MoCl5 adsorbed on a full inhibitor layer of trimethoxy(propyl)silane (bound by Si(nPr)(OMe)3 → SiC6H15O3* + ½ H2; 1.8 per nm²) on clean (111) facet of Pt (surface cell area 1.67 nm², p = 10 Pa) was studied in transition-state theory on rev-vdW-DF2//r2SCAN+rVV10 (remark: not checked against measurements; it binds more strongly between the inhibitors; the adsorbed precursor is ionized, so this holds only at about one per cell; with estimated vibrations), where its log10 of the equilibrium fractional coverage by the intact molecule, ignoring reactions (400 °C) equals -5.5. Within r2SCAN+rVV10, a single Cu adatom on Pd-substituted Ta(110) (Pd in 1/4 of the top layer) (remark: the added element's arrangement is assumed) is found to have a distance to the nearest Pd atom (at its lowest site) of 2.52 Å, a height above the clean surface's outermost atom (at its lowest site) of 1.70 Å, a Bader charge (at its lowest site) of -0.35 e and a magnitude of its Hirshfeld spin moment (at its lowest site) of 0.00 μB.